Simulation summary

Cl-covered Ge(001)-2×1, neutral Bi atom on Ge's site, 1.28 nm² cell | r²SCAN+rVV10 | mean Bi–host bond length in the ninth atomic layer 2.69 Å | mean bond length of Bi to its host neighbors in the outermost layer, with that site's Cl taken off 2.77 Å